Mn3CrSe6 in #148 by r2SCAN => density 5.44 g/cm³, energy above competing phases 42 meV/atom, cohesive energy 3.60 eV/atom, states at Fermi level 0.36 per eV per atom
TaMo2AlB4 in #47 by r2SCAN => density 8.91 g/cm³, energy above competing phases -9 meV/atom, cohesive energy 6.55 eV/atom, states at Fermi level 0.24 per eV per atom